Relaxed structures from a DFT study of Cd on Ga's site next to a vacancy of P in GaP (F-43m)

They can include metastable forms and reference structures, such as a clean host or a free molecule. Learned potentials proposed many of the starting structures, and made any amorphous part.

A periodic cell (CdGa127P127, charge -2, net moment 2 μB), relaxed in HSE06:
255
Lattice="-10.9302 10.9302 10.9302 10.9302 -10.9302 10.9302 10.9302 10.9302 -10.9302" pbc="T T T"
Ga 10.939 8.197 -8.189
Ga 8.198 10.931 -8.189
P 6.834 6.84 -6.823
P 9.568 9.568 -6.821
P 6.833 12.298 -6.824
Ga 10.939 5.474 -5.465
Ga 5.462 10.928 -5.458
Ga 8.192 8.217 -5.446
P 6.832 4.102 -4.098
P 4.098 6.83 -4.1
P 9.568 6.841 -4.094
P 6.836 9.59 -4.072
Ga 5.47 2.731 -2.728
Ga 2.735 5.462 -2.73
Ga 8.198 5.474 -2.731
Ga 13.663 5.474 -2.742
Ga 5.462 8.205 -2.735
Ga 10.911 8.228 -2.714
Ga 8.144 11.009 -2.653
Ga 5.454 13.626 -2.713
Ga 2.737 16.381 -2.728
P 1.369 1.363 -1.362
P 6.834 1.363 -1.364
P 12.299 1.371 -1.37
P 17.764 1.369 -1.369
P 4.103 4.098 -1.361
P 9.569 4.101 -1.371
P 15.028 4.104 -1.371
P 6.833 6.839 -1.364
P 12.292 6.841 -1.371
P 4.083 9.549 -1.369
P 4.096 15.027 -1.377
P 1.373 17.755 -1.362
P 9.547 9.599 -1.349
P 6.809 12.381 -1.281
Ga 16.4 0.005 -0.001
Ga 2.734 2.73 0.004
Ga 8.2 2.733 -0.002
Ga 13.664 2.737 -0.002
Ga 5.468 5.471 0
Ga 10.929 5.474 -0.001
Ga 2.724 8.191 -0.005
Ga 8.188 8.224 0.009
Ga 5.454 10.949 -0.036
Ga 2.752 13.655 -0.008
Ga 0.009 16.391 0.006
P 12.304 -1.359 1.364
P 17.763 -1.365 1.369
P -1.362 1.361 1.369
P 4.098 1.362 1.371
P 9.561 1.363 1.363
P 15.033 1.372 1.366
P 1.365 4.097 1.37
P 6.83 4.099 1.367
P 12.295 4.102 1.365
P 4.1 6.834 1.367
P 9.562 6.839 1.364
P 1.359 9.556 1.364
P 6.828 9.59 1.369
P -1.364 12.299 1.363
P 4.096 12.286 1.364
P 1.378 15.026 1.364
P -1.362 17.762 1.371
Ga 5.622 13.703 2.575
Ga 2.733 -0.01 2.742
Ga 8.191 -0.01 2.728
Ga 13.665 0.002 2.729
Ga -0.002 2.731 2.742
Ga 5.46 2.732 2.737
Ga 10.925 2.731 2.727
Ga 16.398 2.733 2.739
Ga -2.733 5.462 2.739
Ga 2.735 5.468 2.733
Ga 8.197 5.471 2.729
Ga 13.665 5.465 2.736
Ga -0.003 8.195 2.73
Ga 5.475 8.216 2.723
Ga 10.932 8.205 2.736
Ga 2.737 10.935 2.719
Ga 8.233 10.949 2.743
Ga 0.009 13.669 2.728
Ga -2.733 16.4 2.737
Ga 2.773 16.385 2.722
P 4.166 14.997 4.031
P 4.107 -1.385 4.09
P 9.56 -1.374 4.093
P 15.028 -1.368 4.098
P 1.361 1.362 4.109
P 6.826 1.362 4.1
P 12.288 1.363 4.092
P -1.368 4.097 4.107
P 4.09 4.096 4.107
P 9.558 4.098 4.095
P 15.03 4.1 4.102
P -4.1 6.83 4.102
P 1.367 6.831 4.098
P 6.83 6.834 4.097
P 12.297 6.83 4.099
P 9.567 9.549 4.115
P -1.364 9.572 4.092
P 4.101 9.569 4.097
P 1.373 12.3 4.093
P 6.833 12.286 4.101
P -1.362 15.034 4.1
P 1.384 17.753 4.09
Ga 8.186 -2.775 5.423
Ga 2.775 13.674 5.422
Ga 2.731 -2.731 5.467
Ga 13.657 -2.739 5.459
Ga -0.019 0.019 5.495
Ga 5.456 -0.01 5.465
Ga 10.921 -0.008 5.459
Ga -2.742 2.742 5.491
Ga 2.713 2.738 5.485
Ga 8.193 2.73 5.463
Ga 13.654 2.728 5.459
Ga -5.455 5.455 5.484
Ga 0.002 5.468 5.472
Ga 5.465 5.468 5.462
Ga 10.927 5.462 5.462
Ga -2.728 8.206 5.459
Ga 2.739 8.203 5.459
Ga 8.202 8.191 5.473
Ga -5.462 10.932 5.462
Ga 0.007 10.938 5.459
Ga 5.479 10.935 5.46
Ga -2.731 13.667 5.463
P 12.304 -6.834 6.838
P 4.107 -4.108 6.813
P 9.56 -4.105 6.824
P 1.361 -1.361 6.837
P 6.832 -1.386 6.812
P 12.289 -1.372 6.826
P 4.088 1.362 6.836
P 9.559 1.363 6.828
P 15.013 1.363 6.816
P 6.828 4.097 6.833
P 12.289 4.096 6.824
P -6.829 6.829 6.837
P -1.364 6.847 6.816
P 4.1 6.832 6.83
P 9.566 6.824 6.84
P -4.097 9.571 6.824
P 1.371 9.571 6.826
P 6.833 9.556 6.838
P -6.824 12.294 6.84
P -1.363 12.301 6.829
P 4.105 12.3 6.824
P 1.385 15.028 6.812
P -1.384 1.383 6.867
P -4.102 4.101 6.858
P 1.34 4.094 6.858
Ga 8.191 -5.47 8.188
Ga 5.456 -2.733 8.188
Ga 10.921 -2.739 8.19
Ga 2.702 0.019 8.217
Ga 8.19 -0.012 8.186
Ga 13.661 -0.007 8.191
Ga 5.456 2.731 8.199
Ga 10.931 2.727 8.195
Ga -2.697 5.476 8.217
Ga 2.725 5.468 8.195
Ga 8.198 5.459 8.202
Ga -5.451 8.193 8.203
Ga 0.006 8.199 8.191
Ga 5.468 8.195 8.2
Ga 10.938 8.191 8.206
Ga -8.192 10.922 8.206
Ga -2.727 10.928 8.195
Ga 2.738 10.938 8.19
Ga 8.203 10.928 8.196
Ga 0.012 13.67 8.186
Ga 5.469 13.669 8.188
Ga -0.08 2.786 8.277
P 9.561 -6.835 9.561
P 6.826 -4.098 9.56
P 12.288 -4.106 9.561
P 4.088 -1.362 9.56
P 9.559 -1.369 9.561
P 1.33 1.383 9.581
P 6.829 1.361 9.559
P 12.295 1.362 9.56
P -1.452 4.121 9.649
P 4.091 4.097 9.566
P 9.567 4.096 9.567
P -4.097 6.833 9.554
P 1.381 6.847 9.561
P 6.832 6.827 9.57
P -6.826 9.557 9.568
P -1.363 9.565 9.56
P 4.106 9.572 9.561
P 9.567 9.561 9.568
Ga 8.2 -8.2 10.931
Ga 5.46 -5.461 10.93
Ga 10.925 -5.471 10.929
Ga 2.713 -2.713 10.936
Ga 8.193 -2.735 10.928
Ga 5.456 0.001 10.929
Ga 10.931 -0.003 10.925
Ga 2.706 2.742 10.94
Ga 8.197 2.73 10.928
Ga -0.019 5.476 10.894
Ga 5.458 5.462 10.931
Ga -8.155 8.155 10.942
Ga -2.725 8.178 10.923
Ga 2.738 8.206 10.926
Ga 8.2 8.196 10.935
Ga -10.918 10.918 10.938
Ga -5.461 10.921 10.937
Ga 0.002 10.928 10.925
Ga -0.08 0.079 10.984
Ga -5.308 5.308 10.97
Cd -3.279 3.278 11.476
P 6.83 -6.831 12.297
P 4.09 -4.091 12.294
P 9.558 -4.103 12.296
P 6.828 -1.365 12.295
P 1.34 -1.34 12.292
P 4.091 1.368 12.295
P -1.452 1.451 12.319
P 1.34 4.101 12.299
P 6.831 4.1 12.297
P -6.764 6.763 12.265
P -1.356 6.834 12.294
P 4.095 6.83 12.298
P -9.545 9.544 12.296
P -4.096 9.552 12.294
Ga -2.773 5.308 13.506
Ga -0.005 8.193 13.649
Ga 5.465 -2.735 13.666
Ga 2.725 -0.003 13.666
Ga 8.198 0.005 13.657
Ga -0.019 2.696 13.673
Ga 5.458 2.733 13.66
Ga 2.714 5.455 13.653
Ga -5.455 8.156 13.652
Ga 5.462 8.195 13.663
P 4.1 -1.368 15.029
P 1.381 1.363 15.045
P 6.832 1.372 15.025
P -1.356 4.097 15.031
P 4.095 4.1 15.028
P -4.068 6.763 14.961
P 1.361 6.829 15.027
Ga 2.739 -2.739 16.401
Ga 0.006 -0.007 16.397
Ga -2.725 2.725 16.376
Ga 2.738 2.728 16.404
Ga -5.455 5.454 16.354
Ga -0.005 5.451 16.391
Ga 5.462 5.465 16.393
P -4.096 4.096 17.75
P 1.371 -1.372 17.769
P -1.363 1.362 17.762
Ga 0.002 2.727 19.126

A periodic cell (CdGa127P127, charge -2), relaxed in HSE06:
255
Lattice="-10.9302 10.9302 10.9302 10.9302 -10.9302 10.9302 10.9302 10.9302 -10.9302" pbc="T T T"
Cd 11.054 10.452 -10.451
P 9.516 12.289 -9.503
Ga 10.886 8.494 -8.493
P 12.22 6.974 -6.974
P 9.494 9.55 -6.83
Ga 10.937 5.554 -5.554
Ga 10.931 10.908 -5.557
Ga 8.164 8.211 -5.464
Ga 13.64 8.19 -5.53
Ga 8.189 13.661 -5.466
P 6.836 4.108 -4.107
P 12.284 4.148 -4.148
P 17.764 4.09 -4.09
P 9.556 6.846 -4.118
P 6.797 9.567 -4.083
P 12.291 9.562 -4.136
P 4.074 12.314 -4.069
P 9.576 12.278 -4.137
Ga 10.942 2.764 -2.764
Ga 13.662 5.474 -2.754
Ga 10.93 8.208 -2.759
Ga 8.197 10.935 -2.754
Ga 5.475 2.74 -2.74
Ga 16.398 2.722 -2.722
Ga 2.73 5.447 -2.724
Ga 8.206 5.476 -2.746
Ga 5.448 8.199 -2.719
Ga 2.717 10.94 -2.71
Ga 5.451 13.686 -2.717
Ga 2.706 16.522 -2.605
P 6.89 1.395 -1.395
P 12.295 1.383 -1.383
P 17.754 1.357 -1.357
P 4.111 4.098 -1.365
P 9.582 4.119 -1.377
P 15.022 4.106 -1.376
P 1.365 6.815 -1.35
P 6.834 6.834 -1.368
P 12.299 6.845 -1.381
P 4.086 9.566 -1.35
P 9.56 9.566 -1.378
P 6.831 12.303 -1.372
P 1.358 12.314 -1.349
P 4.092 15.059 -1.345
P 1.362 1.241 -1.241
P 1.43 17.967 -1.168
Ga 5.528 0.042 -0.042
Ga 10.939 0.007 -0.007
Ga 16.39 -0.009 0.009
Ga 2.738 2.692 -0.034
Ga 13.66 2.741 -0.004
Ga 19.131 2.695 0.04
Ga 8.228 2.751 -0.006
Ga 0.002 5.431 0.015
Ga 5.473 5.461 -0.002
Ga 10.94 5.482 -0.006
Ga 16.388 5.466 0.003
Ga 2.728 8.188 0.011
Ga 8.198 8.203 -0.005
Ga -0.006 10.937 0.005
Ga 5.465 10.937 0.002
Ga 10.924 10.925 -0.006
Ga 2.725 13.691 0.018
Ga 0.001 16.488 0.023
P 4.154 1.373 1.325
P 6.846 -1.365 1.365
P 12.298 -1.367 1.367
P 17.751 -1.368 1.369
P 9.578 1.37 1.367
P 15.017 1.373 1.368
P 1.368 4.058 1.365
P 6.85 4.102 1.364
P 12.297 4.11 1.368
P 17.743 4.098 1.369
P 4.101 6.821 1.37
P 9.567 6.84 1.367
P 1.36 9.564 1.368
P 6.83 9.565 1.369
P 12.291 9.562 1.367
P 4.1 12.308 1.367
P 9.562 12.292 1.368
P 1.361 15.066 1.368
Ga 2.84 -0.359 2.321
Ga 10.938 -2.741 2.741
Ga 16.386 -2.726 2.726
Ga 8.21 -0.006 2.729
Ga 13.657 0.012 2.745
Ga -0.006 2.667 2.736
Ga 5.479 2.721 2.719
Ga 10.936 2.739 2.738
Ga 16.371 2.747 2.746
Ga -2.733 5.442 2.739
Ga 2.724 5.435 2.716
Ga 8.205 5.469 2.736
Ga 13.653 5.482 2.743
Ga -0.005 8.187 2.727
Ga 5.466 8.191 2.735
Ga 10.926 8.203 2.744
Ga 2.732 10.936 2.726
Ga 8.194 10.93 2.743
Ga 0 13.689 2.722
Ga 5.463 13.68 2.739
Ga 2.709 16.46 2.741
Ga 5.519 -2.766 2.766
Ga 19.081 0.034 2.776
P 1.43 1.168 3.894
P 6.881 -4.122 4.123
P 12.292 -4.117 4.117
P 17.734 -4.101 4.101
P 4.122 -1.393 4.067
P 9.578 -1.367 4.108
P 15.014 -1.365 4.107
P 6.845 1.361 4.094
P 12.3 1.391 4.125
P 17.702 1.382 4.134
P -1.355 4.081 4.103
P 4.094 4.069 4.081
P 9.572 4.101 4.105
P 15.011 4.119 4.116
P -4.099 6.824 4.106
P 1.362 6.815 4.087
P 6.832 6.825 4.106
P 12.292 6.844 4.115
P -1.363 9.564 4.091
P 4.093 9.563 4.092
P 9.558 9.564 4.114
P -4.097 12.299 4.096
P 1.369 12.311 4.086
P 6.828 12.303 4.107
P -1.374 15.048 4.085
P 4.088 15.058 4.089
Ga 2.706 2.605 5.338
Ga 5.462 -0.015 5.438
Ga 2.723 8.187 5.448
Ga 0.01 10.936 5.448
Ga 5.473 -5.469 5.47
Ga 10.942 -5.5 5.5
Ga 16.382 -5.464 5.464
Ga 8.224 -2.742 5.484
Ga 13.656 -2.735 5.474
Ga 10.935 0.008 5.478
Ga 16.358 0.011 5.491
Ga 8.2 2.729 5.465
Ga 13.648 2.779 5.514
Ga -0.003 5.446 5.461
Ga 5.452 5.442 5.453
Ga -5.478 5.477 5.488
Ga 10.928 5.47 5.484
Ga -2.725 8.195 5.461
Ga 8.197 8.192 5.489
Ga -5.457 10.933 5.47
Ga 5.458 10.927 5.464
Ga 10.932 10.915 5.5
Ga 8.211 13.643 5.494
Ga -2.724 13.677 5.454
Ga 2.732 13.685 5.456
P 4.088 -4.089 6.802
P 15.016 -4.104 6.841
P 6.839 -1.369 6.824
P 12.294 -1.366 6.846
P 4.092 1.345 6.801
P 9.572 1.378 6.844
P 1.375 4.028 6.762
P -4.102 4.104 6.84
P 6.828 4.091 6.827
P -1.359 6.825 6.829
P 4.081 6.814 6.812
P 9.576 6.827 6.849
P -4.08 9.566 6.828
P 1.367 9.563 6.82
P 6.813 9.561 6.833
P -6.819 12.295 6.832
P -1.349 12.308 6.812
P 4.092 12.306 6.824
P 12.286 -6.881 6.881
P 9.577 -4.116 6.854
P 12.305 4.169 6.902
P -6.836 6.85 6.862
P 9.565 12.274 6.87
Ga 8.211 -5.494 8.218
Ga 5.463 -2.739 8.181
Ga 10.937 -2.743 8.216
Ga 2.725 -0.018 8.169
Ga 8.198 0 8.197
Ga -0.004 2.714 8.167
Ga 5.451 2.717 8.175
Ga 10.926 2.764 8.217
Ga 2.718 5.417 8.151
Ga -2.73 5.466 8.202
Ga 8.189 5.466 8.199
Ga -5.452 8.212 8.21
Ga 0.006 8.192 8.191
Ga 5.441 8.184 8.184
Ga -2.703 10.936 8.18
Ga 2.73 10.934 8.189
Ga 8.201 10.89 8.235
Ga -8.193 10.964 8.238
Ga 10.967 -8.301 8.301
Ga 10.924 8.195 8.263
P 1.358 1.349 9.547
P 4.074 4.069 9.547
P 1.37 6.805 9.54
P 6.772 6.797 9.548
P 9.565 -6.869 9.587
P 6.828 -4.107 9.558
P 4.1 -1.367 9.552
P 9.562 -1.368 9.569
P 6.831 1.372 9.558
P -1.358 4.086 9.552
P 9.576 4.137 9.582
P -4.085 6.836 9.569
P 9.516 9.504 9.572
P -6.777 9.605 9.558
P -1.352 9.563 9.56
P 4.086 9.563 9.558
Ga 2.732 -2.726 10.925
Ga 8.194 -2.743 10.93
Ga 5.465 -0.001 10.924
Ga -2.732 2.733 10.93
Ga 2.717 2.71 10.921
Ga 8.197 2.754 10.926
Ga 5.428 5.439 10.919
Ga -5.468 5.492 10.946
Ga 0.004 5.453 10.922
Ga -2.72 8.201 10.937
Ga 2.727 8.186 10.918
Ga 8.151 8.155 10.897
Ga -8.09 8.609 11.29
P 4.093 -4.091 12.298
P 9.558 -4.113 12.297
P 6.83 -1.369 12.296
P 4.086 1.35 12.295
P 9.56 1.378 12.295
P -4.092 4.106 12.299
P 1.363 4.084 12.297
P 6.796 4.083 12.293
P -1.352 6.823 12.297
P 4.083 6.824 12.296
P 9.494 6.83 12.31
P -6.808 6.863 12.323
Ga 8.164 5.464 13.65
Ga 5.465 -2.735 13.67
Ga 2.728 -0.011 13.672
Ga 8.198 0.005 13.658
Ga 0.007 2.715 13.673
Ga 5.448 2.719 13.662
Ga -2.706 5.446 13.673
Ga 2.726 5.457 13.666
P 4.101 -1.37 15.039
P 1.365 1.351 15.046
P -1.353 4.076 15.046
P 4.086 4.089 15.034
Ga 2.724 -2.715 16.426
Ga 2.73 2.724 16.414
P 1.368 -1.365 17.803

A periodic cell (CdGa127P127), relaxed in DD-r2SCAN (10.7% exact exchange):
255
Lattice="-10.8878 10.8878 10.8878 10.8878 -10.8878 10.8878 10.8878 10.8878 -10.8878" pbc="T T T"
Ga 8.195 10.867 -8.195
P 12.253 6.789 -6.791
P 9.552 9.529 -6.824
P 6.845 12.249 -6.846
Ga 8.162 8.174 -5.455
Ga 5.463 10.882 -5.463
Ga 5.447 5.445 -5.447
P 12.251 4.077 -4.076
P 4.087 6.809 -4.087
P 9.53 6.811 -4.092
P 6.811 9.531 -4.086
P 4.098 12.25 -4.099
Ga 10.886 2.718 -2.72
Ga 16.343 2.725 -2.714
Ga 2.728 5.442 -2.728
Ga 8.165 5.448 -2.728
Ga 13.612 5.441 -2.72
Ga 5.446 8.167 -2.725
Ga 10.89 8.166 -2.722
Ga 2.73 10.889 -2.73
Ga 8.167 10.89 -2.717
Ga 5.443 13.614 -2.722
Ga 2.71 16.351 -2.71
P 4.099 4.097 -1.365
P 9.526 4.085 -1.364
P 14.974 4.076 -1.357
P 1.364 6.803 -1.365
P 6.811 6.812 -1.363
P 12.251 6.802 -1.36
P 4.085 9.527 -1.363
P 9.53 9.527 -1.36
P 1.367 12.25 -1.367
P 6.803 12.251 -1.36
P 4.079 14.978 -1.364
P 1.296 1.383 -1.297
P 1.349 17.716 -1.35
Ga 5.433 0.002 0.002
Ga 2.728 2.714 -0.045
Ga 8.163 2.721 -0.004
Ga 13.605 2.72 0.002
Ga 0.002 5.448 -0.002
Ga 5.452 5.448 -0.003
Ga 10.886 5.444 0
Ga 2.722 8.165 -0.002
Ga 8.169 8.168 0.002
Ga 0.002 10.891 -0.003
Ga 5.443 10.888 0.002
Ga 2.722 13.614 -0.002
Ga -0.002 16.342 0.002
Cd -0.449 0.449 0.449
P 1.358 4.063 1.335
P 1.296 -1.297 1.383
P 4.071 1.36 1.36
P 9.526 1.361 1.361
P 14.969 1.359 1.359
P 6.805 4.082 1.361
P 12.248 4.084 1.363
P -1.359 6.806 1.359
P 4.076 6.796 1.358
P 9.528 6.805 1.363
P 1.36 9.527 1.358
P 6.802 9.524 1.362
P -1.361 12.25 1.361
P 4.082 12.251 1.36
P 1.361 14.974 1.36
P -1.36 17.704 1.36
Ga 10.886 -2.72 2.719
Ga 16.342 -2.714 2.725
Ga 2.728 -0.045 2.714
Ga 8.163 -0.004 2.721
Ga 13.605 0.002 2.721
Ga 0.019 2.691 2.691
Ga 5.439 2.711 2.711
Ga 10.884 2.725 2.725
Ga 16.332 2.716 2.716
Ga -2.716 5.443 2.716
Ga 2.714 5.433 2.725
Ga 8.166 5.441 2.722
Ga 13.61 5.444 2.727
Ga -0.002 8.17 2.721
Ga 5.439 8.16 2.722
Ga 10.889 8.165 2.726
Ga -2.726 10.891 2.725
Ga 2.72 10.889 2.719
Ga 8.167 10.884 2.725
Ga 0.003 13.613 2.721
Ga 5.446 13.61 2.722
Ga -2.712 16.336 2.711
Ga 2.726 16.334 2.721
Ga 0.045 19.047 2.714
P -1.362 4.042 4.042
P 12.251 -4.076 4.077
P 4.098 -1.366 4.097
P 9.526 -1.364 4.085
P 14.974 -1.357 4.076
P 1.358 1.335 4.063
P 6.805 1.361 4.082
P 12.248 1.363 4.084
P 4.081 4.077 4.077
P 9.529 4.091 4.091
P 14.978 4.08 4.08
P -4.081 6.797 4.08
P 1.356 6.801 4.076
P 6.804 6.802 4.081
P 12.251 6.808 4.091
P -1.364 9.527 4.084
P 4.076 9.525 4.077
P 9.528 9.526 4.086
P -4.091 12.246 4.091
P 1.363 12.249 4.085
P 6.806 12.248 4.082
P -1.361 14.97 4.082
P 4.086 14.969 4.084
P -4.077 17.694 4.077
Ga 5.447 -5.447 5.445
Ga 2.728 -2.729 5.443
Ga 8.165 -2.728 5.448
Ga 13.612 -2.72 5.442
Ga 0.002 -0.002 5.448
Ga 5.452 -0.003 5.448
Ga 10.886 0 5.444
Ga -2.716 2.716 5.444
Ga 2.713 2.725 5.433
Ga 8.166 2.722 5.441
Ga 13.609 2.726 5.444
Ga -5.448 5.447 5.447
Ga 0.005 5.425 5.425
Ga 5.442 5.441 5.441
Ga -2.727 8.166 5.444
Ga 2.72 8.163 5.442
Ga 8.166 8.161 5.447
Ga -0.001 10.889 5.444
Ga 5.439 10.885 5.435
Ga -2.723 13.609 5.441
Ga 2.727 13.61 5.448
Ga 0.003 16.323 5.448
Ga 10.883 5.46 5.46
Ga -5.461 10.892 5.46
P 12.253 -6.791 6.789
P 4.087 -4.088 6.81
P 9.53 -4.092 6.812
P 1.364 -1.365 6.803
P 6.811 -1.363 6.812
P 12.251 -1.361 6.803
P -1.359 1.359 6.806
P 4.076 1.358 6.796
P 9.528 1.363 6.805
P -4.081 4.08 6.797
P 1.356 4.076 6.801
P 6.804 4.081 6.802
P 12.251 4.09 6.808
P -6.809 6.808 6.809
P -1.363 6.789 6.789
P 4.078 6.8 6.8
P 9.531 6.829 6.829
P -4.091 9.524 6.808
P 1.36 9.524 6.803
P 6.79 9.522 6.789
P -6.83 12.244 6.829
P -1.363 12.247 6.805
P 4.091 12.245 6.812
P -4.082 14.971 6.802
Ga 8.163 -5.455 8.174
Ga 5.446 -2.725 8.168
Ga 10.889 -2.723 8.166
Ga 2.722 -0.002 8.165
Ga 8.169 0.002 8.168
Ga -0.002 2.72 8.171
Ga 5.439 2.722 8.16
Ga 10.889 2.726 8.165
Ga -2.727 5.444 8.166
Ga 2.72 5.441 8.163
Ga 8.166 5.446 8.162
Ga -5.464 8.178 8.178
Ga -0.001 8.157 8.157
Ga 5.445 8.159 8.159
Ga 10.857 8.227 8.227
Ga 8.174 10.843 8.159
Ga -8.228 10.918 8.227
Ga -2.727 10.886 8.165
Ga 2.722 10.886 8.166
Ga -5.447 13.609 8.162
P 9.552 -6.825 9.53
P 6.811 -4.087 9.531
P 4.085 -1.363 9.528
P 9.53 -1.36 9.527
P 1.36 1.358 9.528
P 6.802 1.361 9.524
P -1.364 4.084 9.528
P 4.076 4.077 9.525
P 9.528 4.086 9.526
P -4.091 6.808 9.524
P 1.36 6.802 9.525
P 6.79 6.789 9.523
P -6.829 9.538 9.538
P -1.363 9.52 9.521
P 4.085 9.523 9.523
P -4.086 12.247 9.526
P 1.36 12.246 9.527
P 6.824 12.223 9.53
P 9.504 9.591 9.591
Ga 8.174 8.159 10.843
Ga 8.197 -8.197 10.869
Ga 5.463 -5.463 10.882
Ga 2.73 -2.731 10.889
Ga 8.167 -2.718 10.89
Ga 0.002 -0.003 10.891
Ga 5.443 0.001 10.888
Ga -2.726 2.725 10.891
Ga 2.72 2.718 10.89
Ga 8.167 2.725 10.884
Ga -0.001 5.444 10.889
Ga 5.439 5.435 10.885
Ga -5.461 5.46 10.892
Ga -8.228 8.227 10.918
Ga -2.727 8.165 10.886
Ga 2.722 8.166 10.886
Ga -0.004 10.885 10.885
Ga 5.44 10.886 10.886
P 6.846 -6.846 12.249
P -1.361 1.361 12.25
P -4.091 4.091 12.246
P 1.363 4.085 12.249
P 6.806 4.082 12.249
P -6.83 6.829 12.244
P -1.363 6.805 12.248
P 4.091 6.811 12.246
P -4.086 9.526 12.247
P 1.36 9.527 12.246
P 6.824 9.529 12.223
P 4.099 -4.099 12.251
P 1.367 -1.368 12.25
P 6.803 -1.361 12.251
P 4.082 1.36 12.251
Ga 5.443 -2.722 13.614
Ga 2.722 -0.002 13.614
Ga 0.003 2.721 13.613
Ga 5.446 2.722 13.61
Ga -2.722 5.441 13.61
Ga 2.727 5.448 13.61
Ga -5.447 8.161 13.609
P 4.079 -1.364 14.978
P 1.361 1.359 14.974
P -1.361 4.082 14.97
P 4.086 4.083 14.969
P -4.082 6.802 14.971
Ga -0.003 0.002 16.342
Ga -2.712 2.711 16.336
Ga 2.726 2.721 16.334
Ga 0.003 5.448 16.323
Ga 2.71 -2.71 16.351
P 1.349 -1.35 17.716
P -1.36 1.36 17.705
P -4.077 4.077 17.694
Ga 0.044 2.714 19.047
